{"compound": "SiP2N4S", "space_group": "P21", "method": "r²SCAN+rVV10", "net magnetization [μB per atom]": 0.00}